Q: What does PBE give for tetragonal CoCuAl2 (P4/mmm, no. 123) (P = 4 GPa)?
A: The cell volume per atom is 12.2 Å3/atom.